Q: What does HSE06 (relaxed in HSE06) give for fluorine incorporated in place of oxygen in the amorphous InGaZnO4 network (in place of an O atom that had two Ga neighbors at 1.84 and 1.88 Å and one Zn neighbor at 2.03 Å) (remark: a learned potential made the glass; not checked against measurements; one site in one model; includes a lasting rearrangement of the glass)?
A: The Fermi level, counted upwards from the conduction band minimum, at which the ion takes two electrons and parts into a neutral O vacancy and a distant ion (charge +1) is 0.37 eV.

Task: estimate the HSE06 result for substitutional F on the O site in amorphous Ga-Zn-O (Ga:Zn = 1:5) (fourfold O site in the pristine host, with Ga at 1.82 Å and Zn at 1.94, 2.07 and 2.11 Å) (remark: a learned potential made the glass; not checked against measurements; one site in one model).
Answer: Fermi level, counted upwards from the conduction band minimum, at which the ion takes two electrons and parts into a neutral O vacancy and a distant ion (charge +1) 0.31 eV

Q: What does HSE06 give for substitutional F on the O site in amorphous In-Zn-O (In:Zn = 1:2) (in place of an O atom that had three Zn nearest neighbors at 1.86, 1.90 and 1.90 Å) (remark: a learned potential made the glass; not checked against measurements; one site in one model)?
A: The Fermi level, counted upwards from the conduction band minimum, at which the ion takes two electrons and parts into a neutral O vacancy and a distant ion (charge +1) is 0.45 eV.

Task: estimate the DD-PBE0 result for substitutional Cl on the O site in amorphous In-Zn-O (In:Zn = 1:3) (at the oxygen position bound to zinc at 1.97, 1.99 and 2.06 Å and to indium at 2.22 Å before defect formation) (remark: a learned potential made the glass; not checked against measurements; one site in one model).
Answer: Fermi level, counted upwards from the conduction band minimum, at which the ion takes two electrons and parts into a neutral O vacancy and a distant ion (charge +1) 0.66 eV

Q: What does HSE06 (relaxed in HSE06) give for substitutional F on the O site in amorphous In-Ga-O (In:Ga = 3:1) (O site, first-shell In at 2.13, 2.21, 2.31 and 2.64 Å in the undefected cell) (remark: a learned potential made the glass; not checked against measurements; one site in one model)?
A: The Fermi level, counted upwards from the conduction band minimum, at which the ion takes two electrons and parts into a neutral O vacancy and a distant ion (charge +1) is 1.41 eV.

Task: estimate the HISS result for the O-site F dopant in amorphous InGaZnO (In/Ga/Zn = 2/1/3) (in place of an O atom that had two Zn neighbors at 1.85 and 2.10 Å and one In neighbor at 2.15 Å) (remark: a learned potential made the glass; not checked against measurements; one site in one model).
Answer: Fermi level, counted upwards from the conduction band minimum, at which the ion takes two electrons and parts into a neutral O vacancy and a distant ion (charge +1) 0.52 eV

Q: What does HISS give for Cl on O's site in amorphous In2O3 (at an O site originally bonded to In at 2.09 Å, In at 2.14 Å, In at 2.21 Å, In at 2.27 Å) (remark: a learned potential made the glass; not checked against measurements; one site in one model; a lower form of another sort isn't counted)?
A: The Fermi level, counted upwards from the conduction band minimum, at which the ion takes two electrons and parts into a neutral O vacancy and a distant ion (charge +1) is 0.34 eV.

Q: What does r2SCAN give for substitutional F on the O site in amorphous In-Ga-O (In:Ga = 2:1) (threefold O site in the pristine host, with Ga at 1.81 Å and In at 2.14 and 2.28 Å) (remark: a learned potential made the glass; not checked against measurements; one site in one model)?
A: The Fermi level, counted upwards from the conduction band minimum, at which the ion takes two electrons and parts into a neutral O vacancy and a distant ion (charge +1) is 1.10 eV.

Q: What does HSE06 (relaxed in HSE06) give for the O-site F dopant in amorphous InGaZnO (In/Ga/Zn = 2/1/2) (threefold O site in the pristine host, with Ga at 1.90 Å and In at 2.04 and 2.11 Å) (remark: a learned potential made the glass; not checked against measurements; one site in one model)?
A: The Fermi level, counted upwards from the conduction band minimum, at which the ion takes two electrons and parts into a neutral O vacancy and a distant ion (charge +1) is 0.51 eV.

Q: What does HISS give for F on O's site in amorphous In-Ga-Zn oxide (In:Ga:Zn = 1:4:1) (at an O site originally bonded to Ga at 1.81 Å, Ga at 1.93 Å, Ga at 1.94 Å) (remark: a learned potential made the glass; not checked against measurements; one site in one model)?
A: The Fermi level, counted upwards from the conduction band minimum, at which the ion takes two electrons and parts into a neutral O vacancy and a distant ion (charge +1) is -0.12 eV.

Task: estimate the HSE06 result for substitutional Cl on the O site in amorphous Ga-Zn-O (Ga:Zn = 1:2) (in place of an O atom that had two Ga neighbors at 1.83 and 1.85 Å and one Zn neighbor at 1.99 Å) (remark: a learned potential made the glass; not checked against measurements; one site in one model; includes a lasting rearrangement of the glass).
Answer: Fermi level, counted upwards from the conduction band minimum, at which the ion takes two electrons and parts into a neutral O vacancy and a distant ion (charge +1) 0.14 eV

Q: What does DD-PBE0 give for substitutional F on the O site in amorphous In-Zn-O (In:Zn = 1:1) (averaged over sites) (remark: a learned potential made the glass; not checked against measurements; the sites that gave a value needn't be typical; some of the neutral vacancies are shallow in r2SCAN, and may ionise in a larger cell)?
A: The Fermi level, counted upwards from the conduction band minimum, at which the ion takes two electrons and parts into a neutral O vacancy and a distant ion (charge +1) is 0.44 eV.

Task: estimate the DD-PBE0 result for substitutional F on the O site in amorphous Ga-Zn-O (Ga:Zn = 5:1) (in place of an O atom that had three Ga nearest neighbors at 1.84, 1.92 and 1.96 Å) (remark: a learned potential made the glass; not checked against measurements; one site in one model).
Answer: Fermi level, counted upwards from the conduction band minimum, at which the ion takes two electrons and parts into a neutral O vacancy and a distant ion (charge +1) -0.21 eV

Task: estimate the r2SCAN result for the O-site Cl dopant in amorphous InGaZnO (In/Ga/Zn = 2/1/1) (O site, pre-defect nearest-neighbor distances 1.86 Å (Ga), 1.88 Å (Ga), 2.10 Å (Zn), 2.14 Å (In)) (remark: a learned potential made the glass; not checked against measurements; one site in one model).
Answer: Fermi level, counted upwards from the conduction band minimum, at which the ion takes two electrons and parts into a neutral O vacancy and a distant ion (charge +1) 0.24 eV

Task: estimate the DD-PBE0 result for the O-site F dopant in amorphous InGaZnO (In/Ga/Zn = 3/2/1) (first coordination shell of the O site before defect formation: Ga 1.91 Å, In 2.17 Å, In 2.21 Å, Zn 2.24 Å) (remark: a learned potential made the glass; not checked against measurements; one site in one model; includes a lasting rearrangement of the glass).
Answer: Fermi level, counted upwards from the conduction band minimum, at which the ion takes two electrons and parts into a neutral O vacancy and a distant ion (charge +1) 0.48 eV

Q: What does DD-PBE0 give for the O-site Cl dopant in amorphous InGaZnO (In/Ga/Zn = 1/3/2) (fourfold O site in the pristine host, with Ga at 1.89 Å and Zn at 1.99, 1.99 and 2.00 Å) (remark: a learned potential made the glass; not checked against measurements; one site in one model; may include the glass's own relaxation; includes a lasting rearrangement of the glass)?
A: The Fermi level, counted upwards from the conduction band minimum, at which the ion takes two electrons and parts into a neutral O vacancy and a distant ion (charge +1) is -0.08 eV.

Task: estimate the HSE06 result for the O-site F dopant in amorphous InGaZnO (In/Ga/Zn = 1/2/1) (in place of an O atom that had two Ga neighbors at 1.85 and 1.86 Å and one In neighbor at 2.22 Å) (remark: a learned potential made the glass; not checked against measurements; one site in one model).
Answer: Fermi level, counted upwards from the conduction band minimum, at which the ion takes two electrons and parts into a neutral O vacancy and a distant ion (charge +1) 0.70 eV

Q: What does HISS give for substitutional F on the O site in amorphous Ga-Zn-O (Ga:Zn = 1:1) (fourfold O site in the pristine host, with Ga at 1.89 Å and Zn at 1.94, 1.97 and 2.05 Å) (remark: a learned potential made the glass; not checked against measurements; one site in one model; includes a lasting rearrangement of the glass)?
A: The Fermi level, counted upwards from the conduction band minimum, at which the ion takes two electrons and parts into a neutral O vacancy and a distant ion (charge +1) is -0.60 eV.